DFT results

Formula & Case & Functional & Remark & Result \\
\hline
H$_2$O adsorption on the bare tetragonal-phase SrTiO$_3$(001) slab, TiO$_2$ termination & undissociated, 0.83 molecules/nm² & r2SCAN+rVV10 & the real surface's reconstruction is left out & adsorption-induced deformation energy of the surface 0.13 eV; adsorbate deformation energy 0.01 eV; adsorbate-slab interaction energy, excluding deformation energies -1.15 eV; nonlocal correlation contribution to the adsorption energy (dispersion) -0.11 eV; ΔZPVE upon adsorption 0.10 eV; maximum harmonic frequency of the adsorbate 3712 cm⁻¹ \\
octafluorocyclobutane adsorbed on fluorinated monoclinic HfO2(001), with 7.6 bridging F per nm² & undissociated, 0.95 molecules/nm² & r2SCAN+rVV10 & one of several forms of this termination; the surface is metastable, as it has a lower form & adsorption-induced deformation energy of the surface 0.03 eV; adsorbate deformation energy 0.03 eV; adsorbate-slab interaction energy, excluding deformation energies -0.70 eV; nonlocal correlation contribution to the adsorption energy (dispersion) -0.35 eV \\
Zr(NEtMe)4 adsorbed on fluorinated β-Ga2O3(010), with 2.9 terminal F and 8.7 bridging F per nm² & undissociated, 0.49 molecules/nm² & r2SCAN+rVV10 & the surface is metastable, as it has a lower form; a bond of the surface opens & adsorption-induced deformation energy of the surface 2.44 eV; adsorbate deformation energy 2.28 eV; adsorbate-slab interaction energy, excluding deformation energies -8.39 eV; nonlocal correlation contribution to the adsorption energy (dispersion) -1.11 eV \\
ZrCp(NMe2)3 adsorbed on bare Co(0001) & undissociated, 0.68 molecules/nm² & r2SCAN+rVV10 & - & adsorption-induced deformation energy of the surface 0.76 eV; adsorbate deformation energy 1.23 eV; adsorbate-slab interaction energy, excluding deformation energies -4.50 eV; nonlocal correlation contribution to the adsorption energy (dispersion) -1.37 eV \\
WCl$_6$ on the bare p(2×2)-reconstructed Si(100) surface with buckled dimers & undissociated, 0.85 molecules/nm² & r2SCAN+rVV10 & partly dissociated, with a bond stretched by over 18%; at best metastable, as a reacted form is lower in r2SCAN+rVV10 & adsorption-induced deformation energy of the surface 0.71 eV; adsorbate deformation energy 2.36 eV; adsorbate-slab interaction energy, excluding deformation energies -6.49 eV; nonlocal correlation contribution to the adsorption energy (dispersion) -0.42 eV \\
CNMe adsorbed on bare Cu(111) & coverage 1.14 per nm², intact & r2SCAN+rVV10 & - & adsorption-induced deformation energy of the surface 0.04 eV; adsorbate deformation energy 0.34 eV; adsorbate-slab interaction energy, excluding deformation energies -1.84 eV; nonlocal correlation contribution to the adsorption energy (dispersion) -0.26 eV; ΔZPVE upon adsorption 0.01 eV; maximum harmonic frequency of the adsorbate 3102 cm⁻¹ \\
1-dimethylamino-2-propanol adsorbed on α-cristobalite SiO2(101) with 4.9 single silanols per nm² & undissociated, 0.61 molecules/nm² & r2SCAN+rVV10 & - & adsorption-induced deformation energy of the surface 0.39 eV; adsorbate deformation energy 0.14 eV; adsorbate-slab interaction energy, excluding deformation energies -1.76 eV; nonlocal correlation contribution to the adsorption energy (dispersion) -0.35 eV \\
SiHCl3 adsorbed on Ge(100)-(2×1), with one H on each dimer atom & coverage 0.78 per nm², intact & r2SCAN+rVV10 & - & adsorption-induced deformation energy of the surface 0.02 eV; adsorbate deformation energy 0.00 eV; adsorbate-slab interaction energy, excluding deformation energies -0.34 eV; nonlocal correlation contribution to the adsorption energy (dispersion) -0.29 eV; ΔZPVE upon adsorption 0.01 eV; maximum harmonic frequency of the adsorbate 2302 cm⁻¹ \\
(2,4-dimethylpentadienyl)(ethylcyclopentadienyl)ruthenium adsorbed on Si0.5Ge0.5(100)-(2×1), with one H on each dimer atom & undissociated, 0.82 molecules/nm² & r2SCAN+rVV10 & one random arrangement of the alloy & adsorption-induced deformation energy of the surface 0.01 eV; adsorbate deformation energy 0.02 eV; adsorbate-slab interaction energy, excluding deformation energies -0.62 eV; nonlocal correlation contribution to the adsorption energy (dispersion) -0.50 eV \\
N2H4 adsorbed on AlN(0001), with NH2 on three in four of the top Al atoms and NH3 on the rest & coverage 1.00 per nm², intact & r2SCAN+rVV10 & the slab has an unscreened polarization field & adsorption-induced deformation energy of the surface 0.06 eV; adsorbate deformation energy 0.00 eV; adsorbate-slab interaction energy, excluding deformation energies -0.45 eV; nonlocal correlation contribution to the adsorption energy (dispersion) -0.14 eV; ΔZPVE upon adsorption 0.04 eV; maximum harmonic frequency of the adsorbate 3539 cm⁻¹ \\
SiH$_2$Cl$_2$/hydroxylated bixbyite In$_2$O$_3$(111), bridging OH density 3.4 nm⁻² & undissociated, 0.56 molecules/nm² & r2SCAN+rVV10 & a bond of the surface opens & adsorption-induced deformation energy of the surface 1.72 eV; adsorbate deformation energy 3.46 eV; adsorbate-slab interaction energy, excluding deformation energies -6.89 eV; nonlocal correlation contribution to the adsorption energy (dispersion) -0.34 eV; ΔZPVE upon adsorption 0.04 eV; maximum harmonic frequency of the adsorbate 2296 cm⁻¹ \\
2,2,6,6-tetramethyl-3,5-heptanedione (enol) adsorbed on amorphous Al2O3 with 7.2 OH per nm² & undissociated, 0.45 molecules/nm² & r2SCAN+rVV10 & one small patch, and a learned potential made the glass; the surface is metastable, as it has a lower form & adsorption-induced deformation energy of the surface 0.77 eV; adsorbate deformation energy 0.42 eV; adsorbate-slab interaction energy, excluding deformation energies -2.67 eV; nonlocal correlation contribution to the adsorption energy (dispersion) -0.64 eV \\
HCOOH on clean TiN(100) & undissociated, 0.86 molecules/nm² & r2SCAN+rVV10 & the program warned about an electronic state; at best metastable, as a reacted form is lower in r2SCAN+rVV10 & adsorption-induced deformation energy of the surface 0.16 eV; adsorbate deformation energy 0.42 eV; adsorbate-slab interaction energy, excluding deformation energies -1.75 eV; nonlocal correlation contribution to the adsorption energy (dispersion) -0.22 eV; ΔZPVE upon adsorption -0.05 eV; maximum harmonic frequency of the adsorbate 3040 cm⁻¹ \\
SiCl4 adsorbed on bare bixbyite Y2O3(111) & coverage 0.52 per nm², intact & r2SCAN+rVV10 & at best metastable, as a reacted form is lower in r2SCAN+rVV10 & adsorption-induced deformation energy of the surface 0.01 eV; adsorbate deformation energy 0.01 eV; adsorbate-slab interaction energy, excluding deformation energies -0.79 eV; nonlocal correlation contribution to the adsorption energy (dispersion) -0.36 eV; ΔZPVE upon adsorption 0.02 eV; maximum harmonic frequency of the adsorbate 623 cm⁻¹ \\
CpH adsorbed on Ir(111), with a quarter layer of O in fcc hollows (2×2) & coverage 0.98 per nm², intact & r2SCAN+rVV10 & a bond of the surface opens & adsorption-induced deformation energy of the surface 1.66 eV; adsorbate deformation energy 2.64 eV; adsorbate-slab interaction energy, excluding deformation energies -6.26 eV; nonlocal correlation contribution to the adsorption energy (dispersion) -0.64 eV \\
AlHMe2 adsorbed on bare NiSi(010), in the setting Pnma, whose b is the shortest axis & coverage 0.89 per nm², intact & r2SCAN+rVV10 & partly dissociated, with a bond stretched by over 18%; the thin slab distorts; the surface is metastable, as it has a lower form; at best metastable, as a reacted form is lower in r2SCAN+rVV10 & adsorption-induced deformation energy of the surface 0.11 eV; adsorbate deformation energy 1.58 eV; adsorbate-slab interaction energy, excluding deformation energies -3.89 eV; nonlocal correlation contribution to the adsorption energy (dispersion) -0.32 eV \\
XeF$_2$ adsorption complex on clean Pt(111) & undissociated, 0.94 molecules/nm² & r2SCAN+rVV10 & a lower site may have been missed; at best metastable, as a reacted form is lower in r2SCAN+rVV10 & adsorption-induced deformation energy of the surface 0.01 eV; adsorbate deformation energy 0.04 eV; adsorbate-slab interaction energy, excluding deformation energies -0.55 eV; nonlocal correlation contribution to the adsorption energy (dispersion) -0.28 eV; ΔZPVE upon adsorption 0.00 eV; maximum harmonic frequency of the adsorbate 509 cm⁻¹ \\
Ta(NtBu)(NEt2)3 adsorbed on bare Ru(0001) & undissociated, 0.63 molecules/nm² & r2SCAN+rVV10 & - & adsorption-induced deformation energy of the surface 0.47 eV; adsorbate deformation energy 5.97 eV; adsorbate-slab interaction energy, excluding deformation energies -9.96 eV; nonlocal correlation contribution to the adsorption energy (dispersion) -2.23 eV \\
SiMe3(NHSiMe3) adsorbed on β-Si3N4(0001) with 6.0 F and 6.0 NH per nm² & undissociated, 0.67 molecules/nm² & r2SCAN+rVV10 & - & adsorption-induced deformation energy of the surface 0.01 eV; adsorbate deformation energy 0.02 eV; adsorbate-slab interaction energy, excluding deformation energies -0.61 eV; nonlocal correlation contribution to the adsorption energy (dispersion) -0.44 eV \\
HNEt2 adsorbed on bare NiAl(110) & undissociated, 1.08 molecules/nm² & r2SCAN+rVV10 & - & adsorption-induced deformation energy of the surface 0.14 eV; adsorbate deformation energy 0.16 eV; adsorbate-slab interaction energy, excluding deformation energies -1.52 eV; nonlocal correlation contribution to the adsorption energy (dispersion) -0.39 eV \\
RuCp2 adsorbed on hydroxylated monoclinic ZrO2(-111), with 4.5 bridging OH per nm² & coverage 0.75 per nm², intact & r2SCAN+rVV10 & - & adsorption-induced deformation energy of the surface 0.12 eV; adsorbate deformation energy 0.03 eV; adsorbate-slab interaction energy, excluding deformation energies -1.01 eV; nonlocal correlation contribution to the adsorption energy (dispersion) -0.50 eV \\
HfCl$_4$ on the clean wurtzite ZnO(10-10) surface & undissociated, 0.75 molecules/nm² & r2SCAN+rVV10 & - & adsorption-induced deformation energy of the surface 2.74 eV; adsorbate deformation energy 4.06 eV; adsorbate-slab interaction energy, excluding deformation energies -10.85 eV; nonlocal correlation contribution to the adsorption energy (dispersion) -0.63 eV; ΔZPVE upon adsorption 0.04 eV; maximum harmonic frequency of the adsorbate 298 cm⁻¹ \\
Zr(NEtMe)4 adsorbed on a free monolayer of MoS2 & undissociated, 0.72 molecules/nm² & r2SCAN+rVV10 & - & adsorption-induced deformation energy of the surface 0.00 eV; adsorbate deformation energy 0.28 eV; adsorbate-slab interaction energy, excluding deformation energies -1.15 eV; nonlocal correlation contribution to the adsorption energy (dispersion) -0.88 eV \\
Hf(OiPr)4 adsorbed on W(110), with half a layer of O in threefold hollows (2×1) & undissociated, 0.59 molecules/nm² & r2SCAN+rVV10 & - & adsorption-induced deformation energy of the surface 0.82 eV; adsorbate deformation energy 2.11 eV; adsorbate-slab interaction energy, excluding deformation energies -5.99 eV; nonlocal correlation contribution to the adsorption energy (dispersion) -1.54 eV \\
TiCl$_4$ on a single free h-BN sheet & undissociated, 0.74 molecules/nm² & r2SCAN+rVV10 & - & adsorption-induced deformation energy of the surface 0.00 eV; adsorbate deformation energy 0.00 eV; adsorbate-slab interaction energy, excluding deformation energies -0.39 eV; nonlocal correlation contribution to the adsorption energy (dispersion) -0.26 eV; ΔZPVE upon adsorption 0.01 eV; maximum harmonic frequency of the adsorbate 502 cm⁻¹ \\